HSE06 run on F6IrNi(10-10) slab in P-31c, #163, outermost layer NiF4, subsurface Ir2F4, from the bulk band edges finished: ionization energy = 7.91 eV
HSE06 run on Sr5Sb3F in I4/mcm, (112) surface, ending in half a plane of Sr2F2 over Sr, from the bulk band edges finished: ionization energy = 2.57 eV
r2SCAN+rVV10 run on cotunnite-type Cl2Eu(0 0 1) slab, outermost layer Cl, subsurface Eu, Cl and Cl, from the bulk band edges finished: ionization energy = 2.91 eV
r2SCAN+rVV10 run on Ag2GeTe3(1 1 -1) slab in Cc, #9, outermost layer Ag, subsurface Ag and Te, from the bulk band edges finished: ionization energy = 5.12 eV
HSE06 run on LiCa2C3H(2 0 1) slab in P4/mbm, #127, outermost layer half a layer of H, subsurface C, from the bulk band edges finished: ionization energy = 3.58 eV
r²SCAN run on Ge2TeSe in R-3m, (0001) surface, ending in half a plane of Ge over Se, from the bulk band edges finished: ionization energy = 4.24 eV
r²SCAN run on MgCuAs in P4/nmm, (100) surface, ending in half a plane of MgCuAs over MgCuAs, from the bulk band edges finished: ionization energy = 3.92 eV
HSE06 run on ordered Cd0.5Zn0.5S(3 0 -1) slab in Cm, #8, outermost layer S, subsurface Cd2Zn2S3, from the bulk band edges finished: ionization energy = 6.63 eV